DFT (PBE) predicts that Ta₅Ge₃ in P6₃/mcm (remark: doubtful: it includes the strain energy of another functional's geometry) has a formation energy from the elements of -0.25 eV per atom. r2SCAN meta-GGA predicts that PbCdSe₂ in R-3m (remark: doubtful: it includes the strain energy of another functional's geometry) has a formation energy from the elements of -0.66 eV per atom.